* TaNbAs4 (space group Cm), (010) surface, 10.1 Å film: DFT-r2SCAN average nearest-neighbor distance 2.563 angstrom, vertical distance between the film's topmost and bottommost nuclei 8.777 angstrom, minimum interatomic distance 2.445 angstrom
* Al<sub>2</sub>GaN<sub>2</sub>As (space group P2<sub>1</sub>), (100)-oriented surface, film thickness 10.3 Å: DFT-PBE average nearest-neighbor distance 1.995 angstrom, vertical distance between the film's topmost and bottommost nuclei 9.493 angstrom, minimum interatomic distance 1.827 angstrom